Simulation summary

compound & space group & theory & result \\
\hline
CsKGeSe$_2$S & C2/m, #12 & r2SCAN+rVV10 shifted to the HSE06 gap & refractive index at 589 nm (along b) 1.99; refractive index at 589 nm (at 62° from a) 2.17; refractive index at 589 nm (at 23° from c) 2.20 \\
HfNi$_4$Cu & F$\bar{4}$3m, #216 & r²SCAN & energy of formation -0.35 eV per atom \\
FeNiAs$_4$ & P2/m, #10 & r²SCAN & plasma frequency 3.03 eV; rms Fermi velocity 5.55 ×10⁵ m/s; resistivity times mean free path 31.4 ×10⁻¹⁶ Ω m²; lowest plasma frequency 1.35 eV; highest plasma frequency 4.66 eV; resistivity times mean free path along best axis 14.1 ×10⁻¹⁶ Ω m² \\
Ba2FeInO6 & Fm-3m & r2SCAN+U & electrons per atom (filled shells, Ba 5p) 5.9; band centre from the Fermi level (filled shells, Ba 5p) -10.07 eV; electrons per atom (filled shells, Fe 3d) 5.6; band centre from the Fermi level (filled shells, Fe 3d) -5.43 eV; electrons per atom (filled shells, In 5s) 0.5; band centre from the Fermi level (filled shells, In 5s) -5.63 eV \\
LiAgBr$_2$ & P3m1, #156 & r2SCAN+rVV10 & mean electron mass 0.33 electron masses \\
LiNiU$_2$S$_5$ & Cmc2$_1$, #36 & HSE & theoretical least direct gap 0.53 eV \\
LaCo$_3$B$_2$ & P6/mmm, #191 & r²SCAN & largest spin moment within a sphere 0.72 μB \\
NdRhSi$_3$ & I4mm, #107 & r²SCAN & electrons per atom (filled shells, Nd 5d) 2.3; band centre from the Fermi level (filled shells, Nd 5d) -3.29 eV; electrons per atom (filled shells, Rh 4d) 8.4; band centre from the Fermi level (filled shells, Rh 4d) -3.70 eV; electrons per atom (filled shells, Si 3p) 2.7; band centre from the Fermi level (filled shells, Si 3p) -4.05 eV \\
Ba3Ga4 & Immm & r²SCAN & net moment 0.04 μB per atom \\
YPdPt$_2$Si$_2$ & P$\bar{3}$m1, #164 & r²SCAN & unscreened plasma energy of free electrons 5.09 eV; least unscreened plasma energy over polarisations 1.57 eV; lowest plasmon 18.25 eV; plasmonic quality −ε1/ε2 at 633 nm 0.51; sunlight absorbed by an opaque piece 39 %; daylight through a 10 nm film 39 % \\
CaLaRh2As2 & Imm2 & r²SCAN & mean Bader charge (Ca) 1.44 e; mean Bader charge (La) 1.61 e; mean Bader charge (Rh) -0.78 e; mean Bader charge (As) -0.75 e \\
Sc$_2$Ir$_3$Al$_9$ & C2/c, #15 & r²SCAN & volume 15.9 Å³ per atom \\